DFT results

Q: What does r2SCAN+rVV10 give for molybdenum oxide dibromide in #71?
A: The D_calc is 5.10 g/cc, the E_hull (compound itself excluded from the hull) is 41 meV atom⁻¹, the cohesive energy (E_coh) is 4.16 eV/atom and the electronic density of states at the Fermi level N(EF) is 0.11 per eV per atom.

Task: estimate the DFT (r2SCAN) result for Fe2P3O10Cl in C2.
Answer: D_calc 2.69 g/cc, E_hull (compound itself excluded from the hull) 25 meV atom⁻¹ and cohesive energy (E_coh) 5.12 eV/atom